Simulation summary

Task: estimate the PBE0-D3(BJ)//ωB97X-D3(BJ) result for the gas-phase ion-pair formation e⁻ + ScMe → Sc⁺ + CH3⁻ + e⁻ (remark: not checked against measurements).
Answer: 0 K thermochemical threshold energy 8.76 eV

Q: What does PBE0-D3(BJ)//ωB97X-D3(BJ) give for the gas-phase dissociative ionization e⁻ + Hf(CH2tBu)Cl3 → Hf(CH2tBu)Cl2 + Cl⁺ + 2 e⁻ (remark: not checked against measurements)?
A: The 0 K thermochemical threshold energy is 18.32 eV.

Task: estimate the PBE0-D3(BJ)//ωB97X-D3(BJ) result for the gas-phase electron-impact dissociative ionization SbH2(NH2) + e⁻ → H⁺ + SbH(NH2) + 2e⁻ (remark: not checked against measurements).
Answer: 0 K thermochemical threshold energy 16.23 eV

Q: What does PBE0-D3(BJ)//ωB97X-D3(BJ) give for the gas-phase dissociative ionization e⁻ + InBr3(PMe3) → InBr3⁺ + PMe3 + 2 e⁻ (remark: not checked against measurements)?
A: The 0 K thermochemical threshold energy is 11.56 eV.

Task: estimate the PBE0-D3(BJ)//ωB97X-D3(BJ) result for the gas-phase dissociative ionization e⁻ + Zr(CH2SiMe3)Cl3 → ZrCl3⁺ + CH2SiMe3 + 2 e⁻ (remark: not checked against measurements).
Answer: 0 K thermochemical threshold energy 10.95 eV

Q: What does B2GP-PLYP-D3(BJ)//ωB97X-D3(BJ) give for gas-phase negative ion formation via e⁻ + FeH(CO) → Fe(CO) + H⁻ (remark: not checked against measurements; spin-contaminated; a ground state's spin is unsure)?
A: The 0 K thermochemical threshold energy is 2.64 eV.

Task: estimate the ωB97M-V//ωB97X-D3(BJ) result for the gas-phase electron-impact dissociative ionization e + SiH2ClBr → SiH2Cl⁺ + Br + 2e (remark: not checked against measurements).
Answer: 0 K thermochemical threshold energy 11.72 eV

Q: What does B2GP-PLYP-D3(BJ)//ωB97X-D3(BJ) give for the electron-impact fragmentation of WF2 gas into the cation WF⁺ and the atomic anion F⁻ (remark: not checked against measurements; a ground state's spin is unsure)?
A: The 0 K thermochemical threshold energy is 11.12 eV.